When the lutetium nickel carbide LuNiC2 (space group Amm2) (r²SCAN geometry, a < b < c setting) is calculated with r2SCAN+SOC (remark: the lattice has imaginary phonons at 295 K in one or more functionals), the ballistic conductance per area (across the (111) plane) is 0.433 ×10¹⁵ S/m².
We ran transition-state theory on optB88-vdW//r2SCAN+rVV10 on the reaction O-H* + HfCp(NMe2)3 → O-Hf(C5H5)(NMe2)2* + HNMe2 (HfCp(NMe2)3 = (cyclopentadienyl)tris(dimethylamido)hafnium) at a full inhibitor layer of HCOOH (bound by HCOOH + OH* → CHO2* + H2O; 6.7 per nm²), less one molecule per cell, on amorphous HfO2 with 6.7 OH per 100 Å² of surface (1.19 nm² supercell, gas pressure 10 Pa) (remark: not checked against measurements; a lower path may exist; a surface atom is drawn up, over an unknown barrier; from a constrained structure, not a true saddle; one patch of a glass that a learned potential made; other bonds change too; the top may be a constrained point on the way into the layer; with estimated vibrations) and found that its log10 of the net rate per site in s⁻¹, ignoring competing reactions (150 °C) is -18.8, its log10 of the net rate per site in s⁻¹, ignoring competing reactions (250 °C) is -16.6 and its log10 of the net rate per site in s⁻¹, ignoring competing reactions (350 °C) is -15.1.
When the extrinsic stacking fault on (111) in Pt (space group Fm-3m) is calculated with r²SCAN (remark: not checked against measurements), the fault energy is 338 mJ/m² and the fault energy before relaxation is 355 mJ/m².
When an H atom (neighbours In at 1.78 Å (which has 3 O), In at 2.14 Å (5 O); nearest O at 2.66 and 2.81 Å) at an O vacancy holding two H (charge 0; as two H on metals; the missing O was bonded to 3 In and 1 Zn; nearest metals In at 2.1 Å, In at 2.3 Å, Zn at 2.3 Å, In at 2.4 Å and Zn at 2.9 Å) in InGaZnO4 in the amorphous phase is calculated with HSE06 on r2SCAN geometries (remark: such values missed their lab check, which had only other elements; a learned potential made the glass; includes a lasting rearrangement of the glass), the quadrupole coupling C_Q of ²H is 0.060 MHz and the field-gradient asymmetry η is 0.16.
We ran r2SCAN with HSE06 band edges on tungsten in an interstitial position (W_i) in ordered Hf0.5Zr0.5O2 (space group Cmmm) (remark: a lower state may be missing; spin-orbit coupling matters here, and is left out; less sure for a partly filled d or f shell; the carriers may be the host's own; a charge may not be stable; the host's gap may be too narrow) and found that its transition level above valence band (-2/-4) is 4.88 eV and its transition level below conduction band (-2/-4) is 0.42 eV.
We ran ωB97M-V//ωB97X-D3(BJ) on the gas-phase dissociative ionization e⁻ + SiCpCl3 → SiCpCl2 + Cl⁺ + 2 e⁻ (remark: not checked against measurements) and found that its thermochemical threshold energy at 0 K is 17.83 eV.
When an O atom (bonded to 2 In, 1 Ga and 1 Zn; 2.76 Å from the defect) at interstitial H (charge -1; as H on metal; nearest metals In at 1.7 Å, Ga at 2.6 Å, Zn at 2.7 Å, Ga at 2.8 Å and Zn at 3.1 Å) in amorphous 2:1:3 indium-gallium-zinc oxide is calculated with HSE06 on r2SCAN geometries (remark: such values missed their lab check; a learned potential made the glass; usually not the lowest form at this charge; includes a lasting rearrangement of the glass), the quadrupole coupling C_Q of ¹⁷O is 1.68 MHz.
When a two-atom system of uncharged Li and Ta in free space (lowest electronic state found, unrestricted calculation) is calculated with scalar-relativistic CCSD(T) (remark: unlike r2SCAN's), the net number of unpaired spins (0.4 Å apart) is 0.00 and the net number of unpaired spins (1.6 Å apart) is 0.00.
When sodium in an interstitial position (Na_i) in B4 ZnO is calculated with HSE06 + a hydrogenic model with r2SCAN's band mass (remark: a lower state may be missing; the host's gap may be too narrow; this method missed its lab check), the transition level above valence band (+1/0) is 2.51 eV and the transition level below conduction band (+1/0) is 0.03 eV.
When the elementary step CH3* → CH2* + H* at the Al/Co-terminated (110) surface of CoAl is calculated with rev-vdW-DF2, the C-H distance in the transition state (breaking bond) is 1.72 Å, the magnitude of the transition state's imaginary frequency (rigid slab) is 682 cm-1, the net Bader charge on the adsorbate in the transition state is -0.70 e and the zero-point correction to the forward barrier is -0.11 eV.
We ran PBEsol on HSE06 geometries on a Si vacancy (charge -1; spin moment 1 μB; 1.0 Å into the Si from the interface; nearest its centre are O at 1.5 Å, Si at 2.1 Å and Si at 2.2 Å) in a stack of SiO2 on Si(110) (remark: atoms' shifts narrowly missed their lab check; one small model of the interface) and found that its initial-state O 1s binding-energy shift caused by the defect (one atom 3.8 Å from the defect's centre) is -0.05 eV, its initial-state Si 2p binding-energy shift caused by the defect (one atom 3.9 Å from the defect's centre) is -0.43 eV, its initial-state O 1s binding-energy shift caused by the defect (one atom 4.0 Å from the defect's centre) is -0.28 eV and its initial-state Si 2p binding-energy shift caused by the defect (one atom 4.0 Å from the defect's centre) is -0.44 eV.
We ran ωB97M-V//ωB97X-D3(BJ) on gaseous WS2 (name: tungsten disulfide) (remark: the singlet is spin-contaminated, so the true gap may differ much; a ground state's spin is unsure) and found that its electronic energy of the singlet relative to the triplet is 0.09 eV.
We ran rev-vdW-DF2 on interstitial F at the coincidence interface of Al3Sc(111) with two sheets of graphene (solute coverage of one atom per 0.87 nm², surface unit cells matched 3:16, relative rotation 30°, 1.8% and 1.8% strain on graphene) (remark: not checked against measurements; an idealized interface, with no sites tried inside the graphene) and found that its segregation energy from an interstitial site in bulk Al3Sc (negative if bound) (most stable site) is -2.18 eV.
We ran B3LYP-D4/C-PCM with 12 explicit outer waters on [Co(CH5N)(H2O)5]²⁺ in aqueous solution (octahedral, quartet, ligand bound by 1 amine N; ligand, in any protonation state: methylamine) and found that its mean bond length from Co to the ligand's amine N is 2.132 Å, its mean bond length from Co to water is 2.164 Å, its number of hydrogen bonds donated to the outer waters is 10 and its number of hydrogen bonds accepted from the outer waters is 4.
When an O vacancy near the interface of HfO2/SiO2 on Si0.75Ge0.25(001) strained to Si (0.3 Å into the Si0.75Ge0.25 from interface 1, the upper (001) face of Si0.75Ge0.25 against SiO2, total charge 0, reaction: among the atoms of Si-Si + HCl, a step that breaks Si-Si and O-H and forms Si-H and Si-H) is calculated with HISS (remark: one path at one site in one model; a more direct path may be much lower; not checked against measurements), the forward barrier is 2.09 eV.
When Ru_i in amorphous Cu50Zr50 (geometry-optimized from the largest cavities, site average) is calculated with r²SCAN (remark: a learned potential made the glass), the Bader charge of Ru (at the easiest hop's saddle) is -1.62 e, the Bader volume of Ru (at the easiest hop's saddle) is 22.8 Å³, the magnetic moment of Ru (at the easiest hop's saddle) is 0.0 μB and the distance from Ru to its nearest atom (at the easiest hop's saddle) is 2.49 Å.